Ir (Fm-3m), free-standing 3 nm thick (110) film, 22 atomic layers by PBEsol on rescaled r2SCAN geometries (remark: this method missed its lab check on elements' work functions) → WF 5.04 eV
underdense amorphous InGaZnO₄ of density 4.75 g/cm³, In atom (with a share of the trapped electrons; neighbours O at 2.10, 2.14 and 2.21 Å; nearest metal Zn at 2.63 Å; 4.96 Å from the defect) at interstitial H (charge -1; as a hydroxyl; nearest metals Zn at 2.4 Å, In at 2.7 Å, Ga at 3.0 Å, Zn at 3.4 Å and Zn at 4.0 Å) by r2SCAN (remark: such values missed their lab check, which had only other elements; a learned potential made the glass; metals trap two of the electrons, and in HSE06 such forms are almost never as stable as charge +1; includes a lasting rearrangement of the glass) → ¹¹⁵In quadrupole coupling C_Q (eQV_zz/h) -325 MHz, η (EFG) 0.23
aqueous conversion of [CeCl2(H2O)7]⁺ (capped square antiprismatic, doublet) to [CeCl2(H2O)5]⁺ (capped trigonal prismatic, doublet), balanced by liquid water by LC-ωPBE-D3(BJ)/SMD//B3LYP-D4 with no outer waters (remark: not checked against measurements) → standard Gibbs energy change (ΔG°, 25 °C) -5.0 kJ mol⁻¹
h-BN on monolayer WSe2, model's 84 N atoms bonded to three B in the h-BN in a stack by PBEsol on HSE06+D3(BJ) geometries (remark: atoms' shifts narrowly missed their lab check; one small model of the interface) → mean initial-state N 1s binding-energy shift (relative to the mean line inside the h-BN) 0.01 eV, lowest initial-state N 1s binding-energy shift (relative to the mean line inside the h-BN) 0.00 eV, highest initial-state N 1s binding-energy shift (relative to the mean line inside the h-BN) 0.03 eV
RhAl (rhodium aluminide) (Pm-3m), glide on (110) with slip vector 1/2[1-11], under 2% compressive biaxial strain in the plane by RPBE on r2SCAN geometries (remark: not checked against measurements) → generalized stacking fault energy (GSFE) at the end of the slip path, relaxed only normal to the fault plane 1016 mJ/m²
Rh(W) Σ11 (113)/[1-10] symmetric tilt grain boundary, fcc Rh host with W at the boundary, one solute atom per 0.84 nm² by r2SCAN (remark: only its sign was checked against measurements) → Rice-Wang strengthening energy per solute atom (positive = strengthening, negative = embrittling), solute in its most stable site on either fracture surface -0.07 eV, change in ideal work of separation per area, solute in its most stable free-surface site on either side -0.01 J m-2
gas-phase insertion pathway from BCl₃ + SiCl₂ to BCl₂SiCl₃ by r2SCAN-D4//ωB97X-D3(BJ) → enthalpy change of the reaction at 298 K -156.8 kJ mol⁻¹
gaseous (3-aminopropyl)triethoxysilane (APTES), C atom (bonded to 2 H, C and Si), isolated molecule by RPBE ΔSCF on r2SCAN+rVV10 geometries → C 1s binding energy (referenced to the vacuum level, calibrated to one measured line) 289.42 eV, C 1s core-level shift with respect to C bound to 4 H atoms in gaseous CH₄ -1.42 eV
tetragonal P42/nmc Hf₀.₅Zr₀.₅O₂ with B substituting 6.25% of the cation sites and charge-compensating vacancies on 1.56% of the O sites, stress-free, one quasi-random Hf15Zr15B2O63 cell by LDA (remark: the same calculation in r2SCAN+rVV10 missed its lab check; the tetragonal cell is distorted, and is tetragonal only on average) → energy relative to the polar orthorhombic Pca2_1 phase -14.9 meV per formula unit
amorphous In-Ga-Zn-O (In:Ga:Zn = 1:3:6), Zn atom (bonded to 3 O; 2.64 Å from the defect) at interstitial H (charge +1; as a hydroxyl; nearest metals Zn at 2.4 Å, Ga at 2.5 Å, Zn at 2.6 Å, Zn at 2.8 Å and Zn at 2.9 Å) by r2SCAN (remark: such values missed their lab check; a learned potential made the glass) → C_Q (e²qQ/h) of ⁶⁷Zn 57.6 MHz, η (EFG) 0.12
one iodine atom incorporated substitutionally on the titanium sublattice 4.2 Å beneath the C49-TiSi₂(021) surface terminated by silicon, axes a < c < b by rev-vdW-DF2 (remark: the real surface would probably be partly covered by its own adatoms) → height of I relative to the top atomic plane of the clean surface -3.83 Å, off-centre displacement of the iodine atom 0.79 Å, I–Si nearest-neighbour distance 2.60 Å, I–Ti nearest-neighbour distance 2.88 Å, partial charge on I from Bader analysis -0.42 e, maximal displacement magnitude among host atoms 0.72 Å
non-crystalline Ga₂O₃, O atom (bonded to 3 Ga at 1.85 to 1.95 Å), defect-free, quenched sample 3 by r2SCAN with semicore states (remark: such values missed their lab check; a learned potential made the glass) → NQCC C_Q for ¹⁷O 6.09 MHz